DFT results

Sn2ZnAgCa (space group I-4m2, tetragonal) by DFT (r2SCAN) → ε_2^inter(3 eV) 17, ε_2^inter(5 eV) 5.3
Sn2Ag2Ca (space group I4/mmm, tetragonal) by DFT (r2SCAN) → ε_2^inter(0.5 eV) 26, ε_2^inter(0.75 eV) 22, ε_2^inter(1 eV) 18, ε_2^inter(1.25 eV) 11, ε_2^inter(1.5 eV) 9.9, ε_2^inter(2 eV) 12
Ni8Sb (space group I4/mmm, tetragonal) by DFT (r2SCAN) → ε_2^inter(0.5 eV) 89, ε_2^inter(0.75 eV) 52, ε_2^inter(1 eV) 40, ε_2^inter(1.25 eV) 34, ε_2^inter(1.5 eV) 31, ε_2^inter(2 eV) 19
AlZnCoHf (space group F-43m, cubic) by DFT (r2SCAN) → ε_2^inter(0.5 eV) 42, ε_2^inter(0.75 eV) 21, ε_2^inter(1 eV) 24, ε_2^inter(1.25 eV) 41, ε_2^inter(1.5 eV) 37, ε_2^inter(2 eV) 20